Task: estimate the r2SCAN+rVV10 result for Be3H7Rb [P1].
Answer: ΔHf -0.17 eV/atom

Q: What does r2SCAN+rVV10 give for Ga2HgO4 [Fd-3m]?
A: The ΔHf is -1.62 eV/atom.

Task: estimate the r²SCAN result for Au2Cs3CuSb2 [C2/m].
Answer: ΔHf -0.49 eV/atom

Q: What does r²SCAN give for Rh6BeP4 [P-43m]?
A: The ΔHf is -0.65 eV/atom.

Task: estimate the GGA-PBE result for La5NPbTl2 [I4/mcm].
Answer: ΔHf -0.69 eV/atom

Task: estimate the r²SCAN result for Ca2BN2(N3) [C2/m].
Answer: ΔHf -0.84 eV/atom

Q: What does r2SCAN+rVV10 give for AuSe3Tl [C2/c]?
A: The ΔHf is -0.16 eV/atom.

In experiments on Mn2O4Ti (phase not stated), the formation enthalpy is -1753.1 kJ/mol (298 K).
Task: estimate the r2SCAN+U result for Mn2O4Ti [I-42d].
Answer: ΔHf -2.53 eV/atom

Q: What does r²SCAN give for Hf6OsGa2 [P-62m]?
A: The ΔHf is -0.42 eV/atom.

Q: What does r2SCAN+rVV10 give for CrI7Mn2 [R-3m]?
A: The ΔHf is -0.56 eV/atom.

Q: What does HSEsol give for AuLi3O3 [P42/mnm]?
A: The ΔHf is -1.42 eV/atom.

Task: estimate the r²SCAN result for F4KTi [Cmcm].
Answer: ΔHf -3.52 eV/atom

Task: estimate the r2SCAN+U result for BiCrO4 [I41/a].
Answer: ΔHf -1.64 eV/atom

Q: What does r²SCAN give for B4Re5V3 [P1] (no spin)?
A: The ΔHf is -0.52 eV/atom.

Q: What does HSE give for HgLi2O2 [Fddd]?
A: The ΔHf is -1.28 eV/atom.

When MgF2 (sellaite, P42/mnm) is measured, the formation enthalpy is -1102 kJ/mol, or -3.807 eV/atom (298 K).
Task: estimate the rev-vdW-DF2 result for MgF2 [P42/nmc].
Answer: ΔHf -3.57 eV/atom

Q: What does r²SCAN give for PuNi [Fd-3m]?
A: The ΔHf is -0.18 eV/atom.

Task: estimate the r²SCAN result for AgTi2 [I4/mmm].
Answer: ΔHf -0.02 eV/atom

Task: estimate the r²SCAN result for Fe2NiSi3Ti [C2/m] (no spin).
Answer: ΔHf -0.25 eV/atom

Q: What does r2SCAN+U give for Li3NiF6 [P1]?
A: The ΔHf is -2.67 eV/atom.

Task: estimate the HSE result for AgO4S [C2/c].
Answer: ΔHf -0.93 eV/atom

Q: What does r2SCAN+rVV10 give for Cl5O3PS [P1]?
A: The ΔHf is -0.92 eV/atom.

Task: estimate the r2SCAN+U result for LiCrTcO4 [Cmc21].
Answer: ΔHf -2.12 eV/atom

Task: estimate the r²SCAN result for TlAg3O3 [R3m].
Answer: ΔHf -0.27 eV/atom